Simulation summary

Calculations on Zr3SnO8 (P-4m2) with HSE06 yield a ΔHf of -3.08 eV atom⁻¹.
Calculations on Cs2AgSbTe4 (Fddd) with r2SCAN+rVV10 yield a ΔHf of -0.59 eV atom⁻¹.
Calculations on CoBO₃ (R3̄c, #167) with HSE06 yield a ΔHf of -1.85 eV atom⁻¹.
With r2SCAN, we obtain for Ce₃La₂Ba₃O₁₂ (P6̄2m, #189) a ΔHf of -3.43 eV atom⁻¹.